First-principles data

1. SrAs₂O₄ in #5: r²SCAN+rVV10 mean electron mass 1.70 m_e
2. Rb₆SrCl₈ in #225: r²SCAN+rVV10 mean electron mass 0.47 m_e
3. Zn₃Fe₈GaO₁₆ in #6: r²SCAN+U mean electron mass 2.40 m_e
4. La3Bi13Ti12O48 in P1: r2SCAN mean electron mass 1.10 m_e
5. SrHPO₃·H₂O in #14: r²SCAN+rVV10 mean electron mass 1.60 m_e
6. SrAg₂GeF₈ in #10: r2SCAN mean electron mass 0.55 m_e
7. Mg5Si2O8F2 in P21/c: r2SCAN mean electron mass 0.45 m_e
8. ZnF₂ in #137: r2SCAN mean electron mass 0.44 m_e
9. Ag₃Mg₂USe₆ in #12: r2SCAN mean electron mass 2.50 m_e
10. K₃CePu₂O₉ in #8: r2SCAN mean electron mass 15.00 m_e
11. NpHI₂ in #8: r²SCAN+rVV10 mean electron mass 2.60 m_e
12. Ge₃Te₂Se in #164: r²SCAN+rVV10 mean electron mass 0.12 m_e
13. SrLa₂IrO₆ in #14: r2SCAN mean electron mass 12.00 m_e
14. BaBiAtO6 in P312: r2SCAN mean electron mass 2.40 m_e
15. CsAuSnSe₃ in #12: r²SCAN+rVV10 mean electron mass 0.46 m_e
16. C₁₄H₁₄CdO₈ in #2: r²SCAN+rVV10 mean electron mass 7.00 m_e
17. Ca5V3O12F in P-1: r2SCAN mean electron mass 22.00 m_e
18. K2S2O8 in P-1: r2SCAN mean electron mass 30.00 m_e
19. SrHoCuS₃ in #63: r2SCAN mean electron mass 0.62 m_e
20. U₂H₂IBr₃ in #156: r²SCAN+rVV10 mean electron mass 1.70 m_e
21. C₁₂H₁₆Cl₄N₂O₆Pd in #2: r²SCAN+rVV10 mean electron mass 3.30 m_e
22. K₂TbScTe₄ in #10: r²SCAN+rVV10 mean electron mass 0.68 m_e
23. Sr₂RuSbO₆ in #14: r2SCAN mean electron mass 5.50 m_e
24. Sn3O2F2 in Pnma: r²SCAN+rVV10 mean electron mass 1.30 m_e